Computed values

1. tetragonal PbTiO3(001) film (space group P4mm) between two short-circuited RuO2-terminated SrRuO3(001) electrodes, 17 cation planes thick, ending in PbO, cubic perovskite SrRuO3 strained to fit the film, abrupt single-domain model, with Ca in place of all the outermost cations at its top interface, polarized away from the top interface, at the interface that the polarization points toward: r2SCAN+rVV10 (remark: not checked against measurements) areal density of Pb(film)–Sr(electrode) contacts 6.6 per nm², d_min(Pb_film–Sr_electrode) 3.89 Å, mean interfacial bond length between film Pb and electrode Sr 3.89 Å